H2O on the bare (010) surface of orthorhombic NiSi (Pnma, b the shortest lattice parameter), not dissociated, surface concentration 0.89E14 cm-2 by rev-vdW-DF2 (remark: the thin slab distorts; the surface is metastable, as it has a lower form) => shortest bond length between an O atom of the adsorbate and an Si atom of the surface 1.94 Å
BuPO3H2 adsorbed on Si(100)-(2×1), with one Cl on each dimer atom, not dissociated, surface concentration 0.42E14 cm-2 by r2SCAN+rVV10 (remark: at best metastable, as a reacted form is lower in r2SCAN+rVV10; a bond of the surface opens) => shortest bond length between an O atom of the adsorbate and an Si atom of the surface 1.71 Å, shortest H···Cl hydrogen-bond distance (adsorbate O-H donor) 2.09 Å, largest adsorption-induced change in P-O bond length 0.071 Å, largest adsorption-induced change in O-H bond length 0.023 Å, largest adsorption-induced change in P-C bond length -0.022 Å
SiCl2OH adsorbed on Si-terminated hexagonal MoSi2(10-11) by rev-vdW-DF2 => closest O(ads)–Si(surf) contact 1.87 Å, closest Si(ads)–Mo(surf) contact 2.48 Å, shortest Si(adsorbate)–Si(surface) bond length 2.76 Å, r(O–H) within the adsorbate 0.98 Å, r(O–Si) within the adsorbate 1.85 Å, longest silicon-chlorine bond length in the adsorbate 2.12 Å
atomic O adsorbed on Si-terminated CoSi2(111) precovered with 16.1 Si per nm², 1.12 nm² surface supercell by rev-vdW-DF2 => closest O(ads)–Si(surf) contact 1.64 Å
OH adsorbed on amorphous SiO2 with 4.1 OH per nm², not dissociated, surface concentration 0.69E14 cm-2 by r2SCAN+rVV10 (remark: distant slab atoms move, so it may depend on the cell's size; one small patch, and a learned potential made the glass; the surface is metastable, as it has a lower form; a bond of the surface opens) => shortest bond length between an O atom of the adsorbate and an Si atom of the surface 1.60 Å, shortest hydrogen-to-acceptor distance, O-H···O, with the H from the adsorbate 1.80 Å, largest adsorption-induced change in O-H bond length 0.001 Å
SiH3OC(CH3)(CHC(CH3)(O)) adsorbed on Si-terminated NiSi2(111) by rev-vdW-DF2 (remark: a lower, chelated state may have been missed) => closest O(ads)–Si(surf) contact 1.70 Å, closest C(ads)–Si(surf) contact 1.99 Å, length of the longest C-C bond within the adsorbed species 1.53 Å, longest carbon-oxygen bond length in the adsorbate 1.45 Å, r(O–Si) within the adsorbate 1.66 Å, longest silicon-hydrogen bond length in the adsorbate 1.50 Å